Computed values

With B2GP-PLYP-D3(BJ)//ωB97X-D3(BJ), we obtain for ZrF3(CO)⁺ formation from gas-phase ZrF4(CO) (e⁻ + ZrF4(CO) → ZrF3(CO)⁺ + F + 2e⁻) (remark: not checked against measurements) a thermochemical reaction threshold ΔE(0 K) of 13.60 eV.

With r2SCAN+rVV10, we obtain for (0001)-oriented wurtzite AlN between short-circuited oxygen-terminated IrO2(101) electrodes (8 cation planes thick, rutile IrO2 strained to fit the film, single domain, polarized from bottom to top, with one N moved from the film's outermost layer into the electrode at the bottom interface, one per 50 Å², neutral cell, planes counted from the interface that the polarization points away from) (remark: not checked against measurements; an electrode reconstructed; the vacancy moved or changed its form; the defect is spread over several sites) a polar cation–anion off-centring along the film normal in cation layer 7 of 0.58 Å and a polar cation–anion off-centring along the film normal in cation layer 8 of 0.58 Å.